LaSc7Cr8Te8O48 in P-1 / r2SCAN+U / magnetic moment per atom: 0.00 Bohr magnetons per atom